{"compound": "Ni3Al", "space_group": "Pm-3m", "system": "P trapped at a vacancy of Ni, P next to 8 Ni and 4 Al", "method": "DFT-r2SCAN", "remark": "run without spin, though r2SCAN would give the crystal moments", "q_Bader(P) [e]": -0.82, "V_Bader(P) [Å3]": 14.5}